DFT results

According to r2SCAN+U+rVV10, the (0 0 1) surface plane of CsMoReO7 (space group Cc) (remark: perhaps lowered by a distortion) has a surface energy σ of 0.71 J m⁻².
At the RPBE level, the (0 1 0) surface plane of NiCu3 (space group Cmmm) (spin polarisation off) shows a surface energy σ of 1.23 J m⁻².
At the r2SCAN+rVV10 level, the (0 0 1) surface plane of Hg3As4O12I2 (space group C2/m) shows a surface energy σ of 0.11 J m⁻².
According to r2SCAN meta-GGA, the (2 1 1) surface plane of ScNi4Sn (space group F-43m) (spin polarisation off) has a surface energy σ of 1.82 J m⁻².